DFT results

We ran rev-vdW-DF2 on the band of the Ge-Si stretch of SiH3 bonded to Ge (one mode per cell) at the reacting site after the step SiH3Cl(g) → SiH3* + Cl* (at the two atoms of one dimer (bare Ge and bare Ge)) on otherwise H-covered Si(001)-2×1 (2.4 nm² cell) (remark: the product may have lower forms) and found that its harmonic frequency is 336 cm-1.

We ran r2SCAN+rVV10 on the band of the O-H stretch of hydrogen-bonded OH bonded to Si (the higher in wavenumber of 2 such; one mode per cell) at the reacting site before the step Ge-O-H* + Hf(NMe2)4 → Ge-O-Hf(NMe2)3* + HNMe2 (earlier: GeCl4 binds at O-H and loses Cl as HCl, then H2O replaces the grafted group's Cl with OH, releasing HCl (three times)) on α-cristobalite SiO2(101) with 4.9 single silanols per nm² (1.6 nm² cell) (remark: such values missed their lab check in r2SCAN+rVV10) and found that its harmonic frequency is 3620 cm-1 and its vibrational wavenumber in the harmonic approximation with hydrogen exchanged for deuterium is 2637 cm-1.

When S replacing P neighboring a H interstitial (S_P–H_i) in indium(III) phosphide (charge 0, C3v symmetry, further mode above the host's phonon bands: the 3rd highest of 3, largest on a P with 4 In and 1 H as neighbours) is calculated with r2SCAN meta-GGA (remark: the structure may be metastable in r2SCAN), the harmonic vibrational frequency is 351 cm-1.

We ran RPBE at r2SCAN's lattice on Ti replacing Hf neighboring a H interstitial (Ti_Hf–H_i) in hafnium dioxide in Pca21 (charge 0, C1 symmetry, local vibrational mode: the 3rd highest of 3, a bend or wag of H across its bond to O) (remark: may lie within the host's longitudinal optical band) and found that its harmonic vibrational frequency is 783 cm-1.

When the band of the free N-H stretch of hydrogen-bonded NH2 bonded to Si (one mode per cell) at the reacting site after the step N-HfCl2(NH2)* + NH3 → N-HfCl(NH2)2* + HCl (earlier: HfCl4 binds at N-H and loses Cl as HCl, then NH3 replaces the grafted group's Cl with NH2, releasing HCl) on β-Si3N4(0001) with 6.0 NH2 and 6.0 NH per nm² (1.5 nm² cell) is calculated with DFT (PBEsol) (remark: such values missed their lab check in r2SCAN+rVV10; the product may have lower forms), the harmonic frequency is 3472 cm-1.

We ran r2SCAN+rVV10 on the band of the W-O stretch of OH bonded to Ga and W (one mode per cell) at the reacting site after the step O-WF5* + H2O → O-WF4(OH)* + HF (earlier: WF6 binds at O-H and loses F as HF) on amorphous InGaZnO4 with a surface OH density of 6.9 nm⁻² (1.2 nm² cell) (remark: such values missed their lab check in r2SCAN+rVV10; one small patch, and a learned potential made the glass; the product may have lower forms) and found that its harmonic frequency is 422 cm-1.

We ran HSE06 at r2SCAN's lattice on interstitial N next to interstitial N in wurtzite GaN in P63mc (charge 0, C1 symmetry, local vibrational mode: the 3rd highest of 7 found about its light atoms) and found that its harmonic vibrational frequency is 1013 cm-1.

When the band of the Si-O stretch of OH bonded to Si (the lower in wavenumber of 2 such; 10 modes per cell) at the reacting site before the step O-H* + HfCl4 → O-HfCl3* + HCl on (0001) face of 4H-SiC with each surface silicon capped by a single OH group (1.0 nm² cell) is calculated with r2SCAN+rVV10 (remark: an idealized termination), the intensity-weighted mean harmonic frequency is 853 cm-1 and the vibrational wavenumber in the harmonic approximation with hydrogen exchanged for deuterium is 853 cm-1.